Calculated properties

According to r2SCAN ΔSCF, an In atom (with a share of the trapped electrons; neighbours O at 2.13, 2.14, 2.35, 2.37 and 2.48 Å; nearest metal In at 2.98 Å; 5.54 Å from the defect) at interstitial H (charge -1; as a hydroxyl; nearest metals Ga at 2.5 Å, Ga at 2.6 Å, Ga at 2.6 Å, In at 2.8 Å and In at 2.8 Å) in a-In–Ga–Zn–O with cation ratio In:Ga:Zn = 3:2:1 (remark: not checked against measurements; a learned potential made the glass; it may ionize in a larger cell; metals trap two of the electrons, and in HSE06 such forms are almost never as stable as charge +1; includes a lasting rearrangement of the glass; without the cell's charged background, about 0.2 eV higher per unit of positive charge) has a core-electron binding energy shift ΔCEBE of In 3d from the In mean in the defect-free film of -0.46 eV.
According to LAK ΔSCF on r2SCAN geometries, an In atom (with a share of the trapped electrons; neighbours O at 2.08, 2.15, 2.37 and 2.37 Å; nearest metal In at 2.86 Å; 4.79 Å from the defect) at interstitial H (charge -1; as a hydroxyl; nearest metals Ga at 2.5 Å, Ga at 2.5 Å, Ga at 2.5 Å, Ga at 2.6 Å and In at 2.8 Å) in amorphous InGaO_x (In/Ga = 1/2) (remark: not checked against measurements; a learned potential made the glass; metals trap two of the electrons, and in HSE06 such forms are almost never as stable as charge +1; includes a lasting rearrangement of the glass; without the cell's charged background, about 0.2 eV higher per unit of positive charge) has a core-electron binding energy shift ΔCEBE of In 3d from the In mean in the defect-free film of -0.43 eV.
At the HSE06 ΔSCF on r2SCAN geometries level, the nearest metal to an H on metal at interstitial H (charge -1) in amorphous In-Zn oxide (In:Zn = 1:2) (remark: not checked against measurements; a learned potential made the glass; without the cell's charged background, about 0.2 eV higher per unit of positive charge; most sites probably have a lower form) shows a mean shift in In 3d core-electron binding energy (ΔCEBE) across 4 sites where the atom is indium, measured from that element's average in the defect-free film of -0.18 eV, a minimum In 3d core-level binding-energy shift over 4 In sites (relative to the In mean in the defect-free film) of -0.33 eV and a highest indium 3d binding-energy shift among the 4 sites occupied by indium, with that element's mean in the defect-free film taken as zero of 0.11 eV.
At the HSE06 ΔSCF on r2SCAN geometries level, an In atom (with a share of the trapped electrons; neighbours O at 2.10, 2.15 and 2.17 Å; nearest metal In at 2.78 Å; 1.88 Å from the defect) at an O vacancy holding one H (charge -1; as H on metal; the missing O was bonded to 3 In; nearest metals In at 1.7 Å, In at 1.9 Å, In at 2.2 Å, In at 3.3 Å and In at 3.7 Å) in amorphous InZnO_x (In/Zn = 2/1) (remark: not checked against measurements; a learned potential made the glass; it may ionize in a larger cell; metals trap two of the electrons, and in HSE06 such forms are almost never as stable as charge +1; without the cell's charged background, about 0.2 eV higher per unit of positive charge) shows a core-electron binding energy shift ΔCEBE of In 3d from the In mean in the defect-free film of -0.17 eV.
According to r2SCAN ΔSCF, the nearest metal to an H on metal at an O vacancy holding one H (charge +1) in a-In–Ga–Zn–O with cation ratio In:Ga:Zn = 3:1:1 (remark: not checked against measurements; a learned potential made the glass; without the cell's charged background, about 0.2 eV higher per unit of positive charge; some sites include a lasting rearrangement of the glass) has a minimum In 3d core-level binding-energy shift over 10 In sites (relative to the In mean in the defect-free film) of -0.16 eV, a highest indium 3d binding-energy shift among the 10 sites occupied by indium, with that element's mean in the defect-free film taken as zero of 0.52 eV, a site-averaged indium 3d core-electron binding energy shift (ΔCEBE) for the 6 sites bonded to 4 oxygen and 1 hydrogen atoms, relative to the indium mean in the defect-free film of 0.20 eV and a site-averaged indium 3d core-electron binding energy shift (ΔCEBE) for the 4 sites bonded to 5 oxygen and 1 hydrogen atoms, relative to the indium mean in the defect-free film of 0.06 eV.
According to LAK ΔSCF on r2SCAN geometries, an In atom (neighbours O at 2.06, 2.08, 2.16, 2.25 and 2.40 Å; nearest metal Zn at 3.23 Å; 2.36 Å from the defect) at interstitial H (charge +1; as a hydroxyl; nearest metals In at 2.4 Å, Zn at 2.4 Å, Zn at 2.5 Å, Zn at 2.6 Å and Zn at 2.7 Å) in amorphous In-Ga-Zn oxide (In:Ga:Zn = 2:1:3) (remark: not checked against measurements; a learned potential made the glass; without the cell's charged background, about 0.2 eV higher per unit of positive charge) has a core-electron binding energy shift ΔCEBE of In 3d from the In mean in the defect-free film of 0.68 eV.
According to LAK ΔSCF on r2SCAN geometries, an In atom (neighbours O at 2.08, 2.09, 2.17, 2.20, 2.25 and 2.42 Å; nearest metal In at 3.07 Å; 2.6 Å from the defect) at interstitial H (charge +1; as a hydroxyl; nearest metals In at 2.5 Å, In at 2.6 Å, In at 2.7 Å, In at 2.8 Å and In at 2.9 Å) in amorphous In2O3 (remark: not checked against measurements; a learned potential made the glass; without the cell's charged background, about 0.2 eV higher per unit of positive charge) has a core-electron binding energy shift ΔCEBE of In 3d from the In mean in the defect-free film of 0.28 eV.
At the r2SCAN ΔSCF level, a metal with a share of the trapped electrons at an O vacancy holding one H (charge -1; with two electrons trapped on metals) in amorphous In-Zn oxide (In:Zn = 5:1) (remark: not checked against measurements; a learned potential made the glass; without the cell's charged background, about 0.2 eV higher per unit of positive charge; most sites may ionize in a larger cell; some sites aren't minima in HSE06; most sites are probably less stable than at charge +1) shows a mean shift in In 3d core-electron binding energy (ΔCEBE) across 21 sites where the atom is indium, measured from that element's average in the defect-free film of -0.30 eV, a minimum In 3d core-level binding-energy shift over 21 In sites (relative to the In mean in the defect-free film) of -0.69 eV, a highest indium 3d binding-energy shift among the 21 sites occupied by indium, with that element's mean in the defect-free film taken as zero of 0.15 eV, a mean In 3d binding energy of the 5 sites bound to 3 O minus that of all In atoms in the defect-free film of -0.22 eV and a mean In 3d binding energy of the 12 sites bound to 4 O minus that of all In atoms in the defect-free film of -0.33 eV.
At the r2SCAN ΔSCF level, an In atom (with a share of the trapped electrons; neighbours O at 2.13, 2.16, 2.20 and 2.43 Å; nearest metal Zn at 2.80 Å; 2.62 Å from the defect) at interstitial H (charge -1; as a hydroxyl; nearest metals Zn at 2.3 Å, Zn at 2.4 Å, Ga at 2.6 Å, In at 2.6 Å and In at 3.0 Å) in a-In–Ga–Zn–O with cation ratio In:Ga:Zn = 1:3:2 (remark: not checked against measurements; a learned potential made the glass; metals trap two of the electrons, and in HSE06 such forms are almost never as stable as charge +1; without the cell's charged background, about 0.2 eV higher per unit of positive charge) shows a core-electron binding energy shift ΔCEBE of In 3d from the In mean in the defect-free film of -0.37 eV.
According to r2SCAN ΔSCF, an In atom (with a share of the trapped electrons; neighbours O at 2.13, 2.14 and 2.24 Å; nearest metal In at 2.78 Å; 1.3 Å from the defect) at an O vacancy with one H 2.3 Å away (charge -1; as H on metal; the missing O was bonded to 3 In; the metals nearest to the vacant site are In at 1.3 Å, In at 2.0 Å, In at 2.5 Å, In at 3.7 Å and In at 3.8 Å) in amorphous In-Ga oxide (In:Ga = 3:1) (remark: not checked against measurements; a learned potential made the glass; the structure isn't a minimum in HSE06; it may ionize in a larger cell; metals trap two of the electrons, and in HSE06 such forms are almost never as stable as charge +1; without the cell's charged background, about 0.2 eV higher per unit of positive charge) has a core-electron binding energy shift ΔCEBE of In 3d from the In mean in the defect-free film of -0.28 eV.
According to r2SCAN ΔSCF, a metal with a share of the trapped electrons at an O vacancy holding one H (charge -1; with two electrons trapped on metals) in a-In–Ga–Zn–O with cation ratio In:Ga:Zn = 2:3:1 (remark: not checked against measurements; a learned potential made the glass; without the cell's charged background, about 0.2 eV higher per unit of positive charge; some sites may ionize in a larger cell; some sites aren't minima in HSE06; some sites include a lasting rearrangement of the glass; most sites are probably less stable than at charge +1) has a mean In 3d binding energy of the 6 sites bound to 3 O minus that of all In atoms in the defect-free film of -0.58 eV, a mean In 3d binding energy of the 14 sites bound to 4 O minus that of all In atoms in the defect-free film of -0.37 eV and a mean In 3d binding energy of the 3 sites bound to 5 O minus that of all In atoms in the defect-free film of -0.42 eV.
At the HSE06 ΔSCF on r2SCAN geometries level, a metal with a share of the trapped electrons at an O vacancy holding one H (charge -1; with two electrons trapped on metals) in amorphous In-Ga oxide (In:Ga = 1:1) (remark: not checked against measurements; a learned potential made the glass; without the cell's charged background, about 0.2 eV higher per unit of positive charge; some sites may ionize in a larger cell; some sites aren't minima in HSE06; some sites include a lasting rearrangement of the glass; most sites are probably less stable than at charge +1) shows a minimum In 3d core-level binding-energy shift over 36 In sites (relative to the In mean in the defect-free film) of -1.16 eV, a highest indium 3d binding-energy shift among the 36 sites occupied by indium, with that element's mean in the defect-free film taken as zero of 0.21 eV, a mean In 3d binding energy of the 3 sites bound to 2 O minus that of all In atoms in the defect-free film of -0.73 eV, a mean In 3d binding energy of the 9 sites bound to 3 O minus that of all In atoms in the defect-free film of -0.31 eV, a mean In 3d binding energy of the 13 sites bound to 4 O minus that of all In atoms in the defect-free film of -0.57 eV and a mean In 3d binding energy of the 8 sites bound to 5 O minus that of all In atoms in the defect-free film of -0.60 eV.